PtCuAl3 in P-3m1, Zn substituting for Al (next to 6 Al, 1 Cu and 4 Pt), 1 in 18 / DFT-PBE / substitution energy E_sub: 0.40 eV